Calculated properties

At the r²SCAN level, neutral copper on the rhodium site (site 2 of 5) in tetragonal Rh₁₄CuAl (P4/mmm, #123) (calculated in a cell of 32 atoms) shows an average displacement of first-nearest-neighbor atoms away from the defect site of -0.004 Å and a maximum host-atom displacement of 0.017 Å.

At the SevenNet-l3i5 (machine-learned potential) level, neutral cobalt on the niobium site (next to 3 Co, 9 Cu, 1 Nb and 3 Ta) in monoclinic TaNbCo₂Cu₂ (Cm, #8) (36-atom supercell, elemental reference states) shows a formation energy of 0.4 eV.

At the r²SCAN level, Li substituting for V in zircon-type ScVO4 (I41/amd) (1 in 8) shows a net spin magnetization integrated over the cell of 4 μ_B and a largest atomic spin magnetic moment of 0.803 μ_B.

At the TM level, a neutral titanium monovacancy in tetragonal ZrTiSi₂Se₂ (P4mm, #99) (48-atom supercell, elemental reference states) (remark: doubtful: it includes the strain energy of another functional's geometry) shows a formation energy of 4.1 eV.

At the HSE06 level, cobalt on the nickel site in monoclinic Li₂NiO₃ (C2/m, #12) (1/12 substitution) shows a unit-cell edge length a of 4.822 Å, a length of lattice vector b of 8.342 Å, a length of lattice vector c of 4.948 Å, an average nearest-neighbor distance at the 6-coordinate dopant site of 1.863 Å and a ΔV_atom/V_atom of 0.110 %.

At the v2-sregTM level, chlorine on the boron site (9-fold site) in monoclinic Ti₃B₄ (C2/m, #12) (1/20 substitution) shows an electronic density of states near the Fermi level (within about 0.4 eV) of 0.327 states/eV per atom.

According to r²SCAN, a neutral interstitial hydrogen atom in orthorhombic CrAs₂ (Pnn2, #34) (calculated in a cell of 36 atoms) (remark: doubtful: the moment doesn't fit the electron count, so bands are partly filled on this k-mesh) has a net spin magnetization integrated over the cell of 0.537 μ_B and a largest atomic spin magnetic moment of 2.659 μ_B.

According to PBEsol, the (11-20) surface of La2PTe (R3m) (4.2 Å film) has an electronic density of states near the Fermi level (within about 0.2 eV) of 0.748 states/eV per atom.

At the HSE06 level, the (110) cubic CaZnSn surface (F-43m, #216) (d_slab = 11.7 Å) (remark: doubtful: it includes the strain energy of another functional's geometry) shows a surface energy of 0.8 J/m2.

At the r2SCAN+rVV10 level, the (001) monoclinic VP₄ surface (C2/m, #12) (d_slab = 4.9 Å) shows an electronic density of states near the Fermi level (within about 0.2 eV) of 0.767 states/eV per atom.

Measurements on GeS2 (phase not stated) find a band gap of 3.4 eV. At the LDA level, tetragonal GeS₂ (I-42d, #122) (remark: doubtful: it relaxed to a cell whose proportions differ from the given one's by over 8%) shows a calculated maximum gap around the Fermi energy of 2.029 eV and a calculated E_LUMO − E_HOMO of 2.029 eV.

According to LDA, monoclinic Sr₄O₃F₂ (C2/m, #12) (remark: doubtful: it includes the strain energy of another functional's geometry) has a heat of formation of -3.5 eV/atom.

According to optB88-vdW, the neutral aluminum self-interstitial in rhombohedral Hf₂AlN (R-3m, #166) (28-atom supercell, elemental reference states) (remark: doubtful: it includes the strain energy of another functional's geometry) has a formation energy of 2.4 eV.

At the HSE06 level, the (110) tetragonal Mg₃Sc₄Ru surface (P4/mmm, #123) (d_slab = 6.8 Å) shows a calculated band-gap energy of 0.0 eV.

According to SCAN, lead on the platinum site in tetragonal BaPtN (P4₂/mmc, #131) (1/8 substitution) (remark: doubtful: it includes the strain energy of another functional's geometry) has a substitution energy of 3.2 eV.

At the HSE06 level, the (100) tetragonal RuNbO₄ surface (P-42₁m, #113) (d_slab = 9.6 Å) (remark: doubtful) shows a calculated band-gap energy of 0.6 eV.

According to HSE06, gallium on the vanadium site in trirutile Ta₂VO₆ (1/4 substitution) (remark: not the ground state; doubtful: it includes the strain energy of another functional's geometry) has a substitution energy of 3.6 eV.

At the LDA level, a thin (0001)-oriented layer of TaNi₃ (~13 Å thick) shows a vacuum work function of 5.3 eV.

At the LDA level, trigonal BV₂ (P-3m1, #164) shows an electronic density of states near the Fermi level (within about 0.4 eV) of 0.787 states/eV per atom.

At the HSE06 level, a neutral F vacancy in Cs2MnF2Cl4 (I4/mmm) (36-atom cell) shows a calculated maximum gap around the Fermi energy of 1.868 eV, a calculated E_LUMO − E_HOMO of 1.868 eV, a net spin magnetization integrated over the cell of 13 μ_B and a largest atomic spin magnetic moment of 3.567 μ_B.

At the r²SCAN level, a neutral silver monovacancy in hexagonal LaAg₃Zn₂ (P6/mmm, #191) (calculated in a cell of 36 atoms) shows an average displacement of first-nearest-neighbor atoms away from the defect site of -0.057 Å and a maximum host-atom displacement of 0.064 Å.

According to PBEsol, the (010) monoclinic Na₂CrF₄ surface (P2₁/c, #14) (d_slab = 18.7 Å) has an EA of 1.5 eV.

At the HSE06 level, a neutral indium monovacancy (9-fold site) in trigonal La₃NiIn₅ (P31m, #157) (27-atom supercell, elemental reference states) (remark: doubtful: it includes the strain energy of another functional's geometry) shows a formation energy of 1.3 eV.

According to HSE06, the (001) surface of Ca8Y (I4/mmm) (5.4 Å film) (remark: doubtful) has an electronic density of states near the Fermi level (within about 0.2 eV) of 1.046 states/eV per atom.

According to r²SCAN, the neutral silicon self-interstitial in monoclinic ZrPtSi₂ (P2₁/m, #11) (32-atom supercell, elemental reference states) has a formation energy of 3.9 eV.

At the r²SCAN level, Mg4Se3S (R3m) shows a mean atomic volume of 32 Å³/atom.

At the HSE06 level, the (010) surface of KLiBr2 (Cmcm) (14.5 Å film) shows a calculated direct band gap of 5.246 eV.

At the r²SCAN level, indium on the tin site in ilmenite CdSnO₃ (1/8 substitution) shows a net spin magnetization integrated over the cell of 1 μ_B and a largest atomic spin magnetic moment of 0.103 μ_B.

According to PBEsol, a neutral hafnium monovacancy (next to 9 Ag and 1 Pd) in tetragonal Hf₂PdAg₃ (P4mm, #99) (calculated in a cell of 24 atoms) has an electronic density of states near the Fermi level (within about 0.4 eV) of 0.448 states/eV per atom.

According to PBEsol, orthorhombic SrNi₂ZnF₈ (Cmmm, #65) (remark: doubtful) has an electron effective mass of 5.41 m_e.

At the HSE06 level, the (100) monoclinic CaYAgS₃ surface (P2₁/m, #11) (d_slab = 14.6 Å) shows a ⟨dNN⟩ of 2.606 Å, an extent of the slab's atomic coordinates along the surface normal of 13.52 Å and a shortest nearest-neighbor distance of 2.437 Å.

At the r²SCAN level, a neutral Ni-on-As antisite (next to 3 Co and 6 Ni) in CoNiAs (P-62m) (27-atom cell, from the pure elements) (remark: doubtful) shows a formation energy of 1.4 eV.